When CsNaCaI3Br (Pmc21) is calculated with r2SCAN, the calculated direct gap Eg^dir is 4.37 eV.

We ran r²SCAN+U on the (001) face of potassium manganese iron oxide (KMnFeO4) (P21/m) (remark: may be polar) and found that its E_surf is 1.29 J/m^2.

When yttrium magnesium oxide (Y3MgO) (Pm-3m) is calculated with isotropic Eliashberg theory in r²SCAN, the Tc from the isotropic Eliashberg equations using r2SCAN with any SOC correction applied is 0.0 K.

When Ba2Te7O16 (P1) is calculated with HSE06, the magnetic moment is 0.00 μB per atom.

We ran phonons at Γ and the response to a field (r²SCAN) on BeTe (F-43m) and found that its total (electronic + ionic) dielectric constant passed to AMSET is 8.2 and its effective PO phonon energy ħω_PO is 62 meV.

We ran r2SCAN on the Pd-Pt-In compound Pd3Pt2In3 (Cmmm) and found that its mean atomic volume is 16.8 Å³ per atom.

When AlIn3LiGeSb3 (Cm) is calculated with r²SCAN with the gap of HSE06, with independent particles, the 365 nm k value of the film is 2.36 and the Re(ñ) of the film at 365 nm is 4.14.

When LiAlSi5 (Cmc21) is calculated with r2SCAN, the R(58.4 nm) from TDDFT is 3.7 %, the R(30.4 nm) from TDDFT is 0.12 %, the TDDFT absorption depth at 58.4 nm is 106.1 nm and the TDDFT absorption depth at 30.4 nm is 357.7 nm.

We ran r²SCAN0 on LuYB2O6 (P-1) and found that its calculated direct gap Eg^dir is 7.99 eV, its crystallographic density Dx is 5.45 g/cc and its signed distance to the hull of all other phases (positive above) is 33 meV atom⁻¹.

When lutetium selenide (LuSe2) (Immm) is calculated with r²SCAN, for the best-conducting or the mean polarisation, the lowest plasmon excitation energy (polarization-averaged or polarized along the best-conducting direction) is 2.84 eV.

We ran HSE06 on lithium vanadium tungsten sulfide (LiVWS4) (Pmma) and found that its calculated VBM–CBM gap is 1.19 eV.

We ran HSEsol on RhSiTe (Pbca) and found that its mean atomic volume is 18.3 Å³ per atom.

We ran r2SCAN on Ge3Te4S2 (Fdd2) (temperature: 300) and found that its r2SCAN BTE lattice thermal conductivity along c at 300 K is 0.21 W/mK.

When TaBiOF6 (Aem2) is calculated with r²SCANh, the calculated direct gap Eg^dir is 4.96 eV, the bandgap calculated with spin–orbit coupling (SOC) is 4.45 eV, the crystallographic density Dx is 6.19 g/cc and the signed distance to the hull of all other phases (positive above) is 67 meV atom⁻¹.

We ran PBEsol, with HSE06's band energies on GaGeAsS (P-6m2) (carriers: holes) and found that its relative contribution of acoustic modes to the resistivity of holes, to the nearest 5% is 10 % and its valence-band DOS mass m*_DOS based on HSE06 band energies is 0.55 m0.

We ran r²SCANh on lithium niobium tungsten oxide (Li7Nb7WO24) (R3) and found that its magnetic moment is 0.00 μB per atom.